DFT results

With PBEsol, we obtain for zinc blende GaN co-doped with 4.17% Sr and 4.17% Sn on the cation sites (fully relaxed Ga<sub>44</sub>Sr<sub>2</sub>Sn<sub>2</sub>N<sub>48</sub> supercell, one special quasi-random structure) (remark: not checked against measurements) an a-axis lattice parameter of 4.558 Å.

Calculations on an O atom (neighbours Zn at 1.89 Å (which has 4 O), Zn at 1.92 Å (4 O), In at 2.03 Å (6 O)) in low-density non-crystalline InGaZnO<sub>4</sub> (mass density 4.75 g/cm³) (quenched sample no. 7, free of defects, convolved with a 1 eV broadening function, energies calibrated on the observed peak of ZnO) with LAK with a full core hole on r2SCAN geometries (remark: not checked against measurements; a learned potential made the glass) yield a maximum cross-section σ<sub>max</sub> of the 1st of 2 O K-edge absorption peaks of 0.86 Mb and an absolute height of the 2nd of 2 peaks in the oxygen K-edge absorption spectrum of 0.38 Mb.

Calculations on diffusion of the interstitial N along the Σ5 (310)[001] symmetric tilt grain boundary in θ-CuAl2 with PBEsol (remark: not checked against measurements) yield an energy of the defect at the boundary minus that of the same defect in bulk CuAl<sub>2</sub> of -0.15 eV.

Calculations on an In atom dissolved interstitially in amorphous HfO<sub>2</sub> (net charge +3, Fermi energy at midgap, cell average over ground-state sites) with r2SCAN (remark: not checked against measurements; a learned potential made the glass; the glass settled further in some cells) yield a solution energy with respect to elemental bulk In of 0.54 eV and an E<sub>sol</sub> (ref. free In atom) of -1.85 eV.

Calculations on the band of the Si-O stretch of OH bonded to Hf and Si (one mode per cell) at the reacting site after the step O-HfCl3* + iPrOH → O-HfCl2(OiPr)* + HCl (earlier: HfCl4 binds at O-H and loses Cl as HCl) on α-cristobalite SiO2(101) with 4.9 single silanols per nm² (1.6 nm² cell) with PBEsol (remark: another conformer than in r2SCAN+rVV10; the product may have lower forms) yield a mean internuclear distance r of the bonds taking part in the stretch of 1.680 Å.

With LAK on r2SCAN geometries, we obtain for an O atom (bonded to 4 In at 2.15 to 2.19 Å) in amorphous In-Ga oxide (In:Ga = 3:1) (defect-free, quenched sample 6) (remark: such values missed their lab check; a learned potential made the glass) a ¹⁷O QCC (C_Q) of -2.08 MHz.

With r2SCAN+rVV10, we obtain for initially bare CoSi2(111), ending in a Si-Co-Si trilayer, after adsorbing 0.9 Br per nm² (1.10 nm² cell) (remark: from a provisional projection) an initial-state average ICOHP of the back bonds to Co left unbroken, for surface Si that gains 1 added Br neighbors of -2.43 eV and a final-state average ICOHP of the unbroken back bonds to Co of surface Si atoms having 1 added Br neighbours of -2.24 eV.

Calculations on the V<sub>Zr</sub>–V<sub>O</sub> center in ZrHfO<sub>4</sub> [No. 7] (at an O site coordinated by 2 Hf and 1 Zr (mean distance 2.11 Å), magnetic moment 1 μB in charge state +1 and 0 μB in charge state 0, metastable configuration in charge state 0) with r2SCAN (remark: the host also self-traps holes; such energies were too low in their lab check) yield a vertical absorption energy for exciting a valence band electron to the defect at charge +1 of 2.26 eV.

With HISS, we obtain for the N<sub>i</sub> defect in monoclinic ZrO<sub>2</sub> (M<sub>tot</sub> = 0 μ_B at q = +1, M<sub>tot</sub> = 1 μ_B at q = 0, metastable state at q = +1) (remark: a lower electronic state was found; one charge is never the lowest (negative U); the carrier changes its orbital on the way; one vibration describes it poorly; the host also self-traps holes; such barriers missed their lab check, and real ones can be far lower) a hole capture barrier E<sub>b</sub> (classical, CCD, initial charge state q = 0) of 0.19 eV.

With r2SCAN+rVV10, we obtain for polar orthorhombic (Pca21) Hf<sub>0.5</sub>Zr<sub>0.5</sub>O<sub>2</sub> with Y on 6.25% of the cation sites and Ta on 6.25% of the cation sites ((001)-oriented film at +2% biaxial strain, single Hf<sub>14</sub>Zr<sub>14</sub>Y<sub>2</sub>Ta<sub>2</sub>O<sub>64</sub> special quasirandom structure, lowest unconstrained polarization-switching path found for 32 formula units) (remark: not checked against measurements; the path passes a structure below both polar states; its saddle is one of uniform reversal) an energy barrier to polarisation reversal, ΔE<sub>b</sub> of 10.7 meV per formula unit.

With r2SCAN on HSE06 geometries, we obtain for Ca on Ga's site next to Li on Ga's site in β-Ga2O3 [C2/m] (charge -2, spin 1/2, on the Ga site with 4 O at a mean 1.84 Å and the Ga site with 6 O at a mean 2.00 Å, about C1 symmetry, nucleus: Ca with 6 O at 2.15 to 2.36 Å, part of the defect, 2.28 Å from the atom with the most spin) (remark: the isotropic part lacks core polarization) a ⁴³Ca Fermi contact coupling of 4.02 MHz and an anisotropic ⁴³Ca hyperfine constant b (A∥ = a + 2b) of 0.12 MHz.

Calculations on a regular Si-O bond near the interface of SiO2 on 4H-SiC(11-20) (0.2 Å into the 4H-SiC from interface 1, total charge 0, reaction: Si-O + H2O → Si-OH + H-O) with r2SCAN+rVV10 + transition-state theory with a kT/h prefactor (remark: one path at one site in one model; may include a change elsewhere in the stack; not checked against measurements) yield a decadic logarithm of the forward rate constant in 1/s, corrected for zero-point energy, at 125 °C of -30.8 and a decadic logarithm of the forward rate constant in 1/s, corrected for zero-point energy, at 400 °C of -12.7.